HSE03 predicts that Ir4CuAl3 (space group Pmmm) has a density of electronic states g(E) within roughly 0.2 eV on either side of the Fermi level of 0.310 states/eV per atom.
DFT-r2SCAN gives Sr4Hf3O10 (space group I4/mmm) ((110) plane strained biaxially by -0.5%) an electron effective mass of 0.51 m_e.